DFT results

1. ZrTe3 (No. 11): vdW-DF3-opt1 mean density of states in a window of roughly ±0.4 eV centred on EF 0.338 states/eV per atom
2. HfZr5P6 (No. 12), Ti_Zr (site 3 of 3), 1 of 15 replaced: r²SCAN mean density of states in a window of roughly ±0.4 eV centred on EF 0.511 states/eV per atom